Calculated properties

crystal; space group; system; theory; defect formation enthalpy ΔHf [eV]
TiAuZnGa; Pmmm; neutral Ga-on-Au antisite defect (Ga_Au), 32-atom cell, from the pure elements; GGA-PBEsol; -0.32